{"compound": "Sc₂S₂Te", "space_group": "No. 71", "method": "rev-vdW-DF2", "hole mass (harmonic mean over directions) [m_e]": 0.260, "shear modulus (Hill average) [GPa]": 33.08, "Young's modulus (Hill average) [GPa]": 82.31, "Poisson's ratio (Hill average)": 0.244, "longitudinal speed of sound in a polycrystal [km/s]": 5.074}
{"compound": "Fe₃Ir₂PdNi₆", "space_group": "No. 25", "method": "DFT-r2SCAN", "net moment [μB per atom]": 1.24}
{"compound": "CsRbIrCl4Br2", "space_group": "I-4m2", "system": "+3.6% biaxial strain in the (001) plane", "method": "DFT-PBEsol", "remark": "doubtful: the average over energy may be far from the value at the Fermi level itself, and can even change the other way", "density of states within about 0.2 eV of the Fermi level [states/eV per atom]": 0.807}
{"compound": "BaPbSn₂O₆", "space_group": "No. 38", "system": "+0.5% (001) biaxial strain", "method": "DFT-PBEsol", "volume [Å³ per atom]": 14.0}
{"compound": "Cd4MgSe5", "space_group": "I-4", "method": "MACE-MPA-0 (machine-learned potential)", "elastic constant C44 [GPa]": 20.14, "Poisson's ratio (Hill average)": 0.347, "longitudinal speed of sound in a polycrystal [km/s]": 3.439, "transverse speed of sound in a polycrystal [km/s]": 1.663, "elastic Debye temperature [K]": 179.9}
{"compound": "ordered In₀.₇₅Al₀.₂₅P₀.₇₅As₀.₂₅", "space_group": "No. 156", "method": "DFT-HSE06", "calculated band gap [eV]": 1.39}
{"compound": "bismuth(III) fluoride (BiF₃)", "space_group": "No. 63", "method": "TASK", "median energy of the optical transitions [eV]": 9.912}
{"compound": "MgCo₃V₄O₁₂", "space_group": "No. 204", "method": "DFT-PBEsol", "net moment [μB per atom]": 0.39}